First-principles data

formula & space group & case & theory & remark & result & measured \\
\hline
AlInB$_2$N$_4$ & Pm & - & DFT (PBEsol) & - & static dielectric constant ε$_0$ 14 & - \\
SnO2 & Fddd & - & G0W0+BSE & - & n$_{BSE}$(589 nm) 1.939 & SnO2 (rutile, P42/mnm): refractive index = 2.006 \\
Au$_3$Ir & I4/mmm & - & DFT (PBEsol) & - & lowest zone-center optical phonon frequency (negative if imaginary) 102.6 cm-1; phonon-limited basal-plane resistivity at 300 K 14.48 micro-ohm cm; e-ph resistivity at 300 K (I ∥ c) 17.68 micro-ohm cm; electron-phonon coupling parameter 0.245; mean free path l$_e$ of conduction electrons at 300 K 7.955 nm & - \\
Ti5Mo3 & Im-3m & - & r2SCAN-L & - & N(E) within ~0.2 eV of E$_F$ 1.665 states/eV per atom & - \\
TiZrBa$_2$Se$_6$ & Fm$\bar{3}$m & - & hybrid DFT (HSE06) & - & calculated E$_{gap}$ 0.3 eV & - \\
Rb2NaAsF6 & Fm-3m & - & r2SCAN+D3(BJ)-ATM & - & E$_f$ -2.7 eV per atom & - \\
half-Heusler CoTiAs & F$\bar{4}$3m & 8 GPa & DFT (r2SCAN) & - & lowest zone-center optical phonon frequency (negative if imaginary) 274.2 cm-1; direction-averaged lattice contribution to the thermal conductivity at 300 K 41.45 W/mK; average κ$_L$ at 300 K (isotopically pure) 42.58 W/mK & - \\
O1-NiO$_2$ & P$\bar{3}$m1 & +1.5% shear deformation between [11$\bar{2}$0] and [0001] & MACE-MPA-0+D3(BJ) (machine-learned potential) & doubtful: it relaxed to a cell whose proportions differ from the given one's by over 8% & elastic strain energy 0.405 meV per atom; shearing stress 0.771 GPa & - \\
Bi$_4$Cu$_2$Mg$_2$Ba$_3$ & P$\bar{3}$m1 & - & hybrid DFT (HSE06) & - & lowest zone-center optical phonon frequency (negative if imaginary) 32.54 cm-1 & - \\
TaSnTiS$_6$ & P3m1 & - & optPBE-vdW & - & N(E) within ~0.2 eV of E$_F$ 0.331 states/eV per atom & - \\
B2 CoGa & Pm-3m & - & r2SCAN-L & - & N(E) within ~0.2 eV of E$_F$ 0.693 states/eV per atom; ⟨v$_F$⟩ 2.558 10⁵ m/s & - \\
Mg$_4$KSb$_3$ & R$\bar{3}$m & - & PET-MAD-S 1.6 (machine-learned potential) & - & V/N 30 Å³ per atom & - \\